Compound & Space group & Case & Functional & Result \\
\hline
behierite (TaBO$_4$) & - & - & r2SCAN, Reuss's bound at 300 K & bulk modulus (Reuss bound) at 300 K calculated with r²SCAN 285.4 GPa \\
hexagonal PbCsSb & P6$_3$mc & temperature: 600, bands: hse06, carriers: holes, doping: 19 & strained cells' levels (r2SCAN, without spin-orbit coupling) & hole deformation potential 0.5 eV \\